formula & case & theory & remark & net Mo growth per cycle (300 °C) [atoms/nm²] \\
\hline
thermal atomic layer deposition of Mo on Mo(111) using MoCl$_4$, O$_2$ and H$_2$, pulsed in that order & doses: 10 Pa for 2 s then 100 Pa for 10 s then 100 Pa for 10 s, with 5 s purges & a mean-field microkinetic model on RPBE//rev-vdW-DF2 (worse than guessing on published processes) & this model missed its lab check; saturation is unsure, as dense layers rebuild the surface; no growth of Mo, with solid Mo4O11 favoured; that may be false, as this functional puts deposition too far uphill; not yet steady; the outcome rests on a by-product's vapour pressure, which is very unsure & -0.056 \\